Zr(NMe2)4 adsorbed on α-quartz SiO2(0001) with 9.7 geminal silanols per nm², coverage 0.70 per nm², reacted: ZrC8H25N4 (with H from the surface, on O) / ωB97M-V//r2SCAN+rVV10 (remark: the same calculation in r2SCAN+rVV10 missed its lab check; other products may be lower) / adsorption energy with surface reaction, referenced to the gas-phase molecule (exothermic negative) -2.27 eV
trisilylamine adsorbed on bare TiN(111), ending in Ti, coverage 1.08 per nm², reacted: split into Si3NH7 (on Ti) and 2 × H (on Ti), 2 Si-H bonds opened / vdW-DF2 (remark: the same calculation in r2SCAN+rVV10 missed its lab check; other products may be lower) / adsorption energy with surface reaction, referenced to the gas-phase molecule (exothermic negative) -6.61 eV
N2O(ads) on Si0.5Ge0.5(100)-(2×1)-H, with two H per dimer, one on each atom, coverage 0.82 per nm², reacted: split into N2 (unbound) and O (on Si), 1 N-O bond opened / RPBE-D3//r2SCAN+rVV10 (remark: not checked against measurements; one random arrangement of the alloy; other products may be lower) / adsorption energy with surface reaction, referenced to the gas-phase molecule (exothermic negative) -3.59 eV
ClF3 on unpassivated, bare Co(0001), coverage 1.19 per nm², reacted: split into Cl (on Co) and 3 × F (on Co), 3 Cl-F bonds opened / vdW-DF2 (remark: the same calculation in r2SCAN+rVV10 missed its lab check) / adsorption energy with surface reaction, referenced to the gas-phase molecule (exothermic negative) -9.60 eV
InMe3 adsorbed on bare W(110), coverage 0.88 per nm², reacted: split into InCH3 (on W) and 2 × CH3 (on W), 2 In-C bonds opened / r2SCAN+rVV10 (remark: this method missed its lab check) / adsorption energy with surface reaction, referenced to the gas-phase molecule (exothermic negative) -4.67 eV
SiCl4 adsorbed on the clean adatom–rest-atom reconstructed Ge(111)-(2×2) surface, coverage 0.60 per nm², reacted: split into SiCl3 (on Ge) and Cl (on Ge), 1 Si-Cl bond opened / r2SCAN+rVV10 (remark: this method missed its lab check; other products may be lower) / adsorption energy with surface reaction, referenced to the gas-phase molecule (exothermic negative) -1.47 eV
ZnEt2 adsorbed on bare α-MoO3(010), coverage 0.77 per nm², reacted: split into Zn (on O) and C4H10 (unbound), 2 Zn-C bonds opened and 1 C-C bond formed / rev-vdW-DF2//r2SCAN+rVV10 (remark: not checked against measurements; electrons probably enter the slab's conduction band, so it's sensitive to the cell and method; other products may be lower) / adsorption energy with surface reaction, referenced to the gas-phase molecule (exothermic negative) -1.97 eV
hexafluorobutadiene adsorbed on Ru(0001), with a full layer of H in fcc hollows, coverage 0.99 per nm², reacted: C4HF6 (with H from the surface, on Ru), 1 C-F bond opened and 1 C-F bond formed / vdW-DF2 (remark: not checked against measurements; other products may be lower) / adsorption energy with surface reaction, referenced to the gas-phase molecule (exothermic negative) -1.26 eV
acetic acid adsorbed on hydroxylated monoclinic ZrO2(-111), with 4.5 bridging OH per nm², coverage 0.75 per nm², reacted: split into C2H3O2 (on Zr) and H (on O), 1 O-H bond opened / RPBE-D3//r2SCAN+rVV10 (remark: not checked against measurements; other products may be lower) / adsorption energy with surface reaction, referenced to the gas-phase molecule (exothermic negative) -1.43 eV
H2O2 on Si(100)-(2×1) where every dimer carries one OH on one atom and one H on the other, the OH always on the same side of the row, coverage 0.85 per nm², reacted: split into 2 × OH (on Si), 1 O-O bond opened / rev-vdW-DF2//r2SCAN+rVV10 (remark: not checked against measurements; other products may be lower) / adsorption energy with surface reaction, referenced to the gas-phase molecule (exothermic negative) -5.86 eV
ClF3 adsorbed on bare TiSi2(001), Strukturbericht type C54, coverage 0.64 per nm², reacted: split into Cl (on Ti) and 3 × F (on Ti), 3 Cl-F bonds opened / rev-vdW-DF2 (remark: not checked against measurements; the thin slab distorts; the surface is metastable, as it has a lower form) / adsorption energy with surface reaction, referenced to the gas-phase molecule (exothermic negative) -14.26 eV
HF on amorphous HfO2 with fluorine at 6.7 per nm², coverage 0.84 per nm², reacted: split into F (on Hf) and H (on O), 1 F-H bond opened / r2SCAN+rVV10 (remark: not checked against measurements; one small patch, and a learned potential made the glass; the surface is metastable, as it has a lower form; other products may be lower) / adsorption energy with surface reaction, referenced to the gas-phase molecule (exothermic negative) -1.53 eV